| formula | case | theory | remark | +2/+1 trap level above the valence band edge of amorphous Al2O3 [eV] |
|---|---|---|---|---|
| V_O defect in the interface region of a-Al2O3 on a-SiO2 | 0.5 Å into the a-Al2O3 from interface 2 | TASK | one site in one model; a metastable level in HSE06; includes a wider rearrangement of the stack; a lower structure may be missing; the same calculation in HSE06 missed its lab check | 3.82 |